DFT results

r2SCAN+rVV10 predicts that the reaction Ge-O-H* + Hf(NMe2)4 → Ge-O-Hf(NMe2)3* + HNMe2 (next cycle's ligand exchange; following O-H* + GeCl4 → O-GeCl3* + HCl and then O-GeCl3* + H2O → O-GeCl2(OH)* + HCl and then O-GeCl2(OH)* + H2O → O-GeCl(OH)2* + HCl and then O-GeCl(OH)2* + H2O → O-Ge(OH)3* + HCl; the grafted Ge is bonded to one O of the surface) on low-cristobalite SiO₂(101) with 4.9 single silanol groups per square nanometre (surface supercell of 1.63 nm²) has a zero-point vibrational energy (ZPVE) correction to the barrier height, measured from the adsorbed state of -0.13 eV, a ZPE correction to the apparent activation barrier, measured from the separated reactants of -0.09 eV and a ZPE correction to the adsorption energy of the unreacted adsorbed state of 0.04 eV. r2SCAN+rVV10 predicts that the etch step (*Si)GeH2(OH) + HCl(g) → *SiH + GeH2Cl(OH)(g) (HCl breaking the last Ge-Si back bond) on Si(111), with one H on each top Si atom (1.15 nm² cell) has a ZPE correction to Ea (adsorbed state → TS) of -0.06 eV, a change in zero-point energy from the separated reactants to the transition state of -0.01 eV, a zero-point energy correction to the adsorption energy prior to reaction of 0.05 eV and a change in zero-point energy from isolated reactants to isolated products of 0.05 eV.